Computed values

Task: estimate the PBE0-D3(BJ)//ωB97X-D3(BJ) (ωB97X-V for some structures) result for the reactant-complex minimum on the gas-phase potential energy surface for the oxidative addition Ni(PF₃)₃ + CH₃CH₂I → Ni(C₂H₅)I(PF₃)₃ (S = 0) (remark: not checked against measurements).
Answer: enthalpy at 298 K relative to the separated reactants -87.8 kJ/mol

Q: What does DFT (PBEsol) give for the band of the O-C stretch of CH3 bonded to O (2 modes per cell) at the reacting site after the step O-H* + SiPh(OMe)3 → O-SiPh(OMe)2* + MeOH on (101)-oriented alpha-cristobalite SiO₂ with 4.9 Q3 Si-OH surface sites per nm² (simulation cell of 1.6 nm²) (remark: not checked against measurements; another conformer than in r2SCAN+rVV10; the product may have lower forms)?
A: The infrared intensity (per cell, field normal to the surface) is 140 km/mol.

Task: estimate the r2SCAN with HSE06 band edges result for an Ir_{Al} center in ordered In₀.₂₅Al₀.₇₅P in P-43m, No. 215 (alloy with ordered site occupancies).
Answer: highest stable charge 2 e

Task: estimate the RPBE ΔSCF on r2SCAN+rVV10 geometries result for a Zn atom (in C2H5Zn; bonded to C, and to 3 Pt of the surface) of the adsorbed product of the step ZnEt2 → ZnEt* + Et* on bare Pt(111) slab (surface coverage 0.94 nm⁻²) (remark: its lab check passed, but had no case like this; the program warned about the relaxation's electronic state; its calibration, in a metal, may not carry over; the product may have lower forms).
Answer: core-level Zn 2p3/2 binding energy (from the Fermi level, calibrated to one measured line) 1020.67 eV